monoclinic hafnium oxide (space group P2_1/c), Ta–C complex (Ta_Hf–C_O), charge +2, spin 1/2, on the O site with 3 Hf at a mean 2.08 Å, about C1 symmetry, nucleus: Hf with 6 O at 2.06 to 2.24 Å and 1 C at 2.28 Å, 2.28 Å from the atom with the most spin by HSE06 (remark: hardly checked against measurements for such a metal; the isotropic part lacks core polarization) -> A_iso(¹⁷⁷Hf) -13.4 MHz, dipolar ¹⁷⁷Hf hyperfine coupling constant T (A∥ = a_iso + 2T) 0.89 MHz